DFT results

Task: estimate the r2SCAN+rVV10 on rev-vdW-DF2 geometries result for an ordered monolayer of the phosphonic acid C12H27O3P (R-PO(OH)2 → RPO3H* + ½ H2, R = dodecyl) on bare Ru(0001) (remark: not checked against measurements; a small difference, which magnifies errors).
Answer: ΔE per added molecule (3.17 → 3.97 molecules/nm², ΔE < 0 favorable) -3.7 eV and ΔE per added molecule (3.97 → 4.54 molecules/nm², ΔE < 0 favorable) -4.1 eV

Task: estimate the BEEF-vdW on rev-vdW-DF2 geometries result for an ordered monolayer of the phosphonic acid C12H24F3O3P (R-PO(OH)2 → RPO3H* + H*, R = 12,12,12-trifluorododecyl, H* on a surface anion) on TiO2(101) (anatase, clean surface) (remark: not checked against measurements; a small difference, which magnifies errors).
Answer: ΔE per added molecule (2.58 → 3.45 molecules/nm², ΔE < 0 favorable) -2.0 eV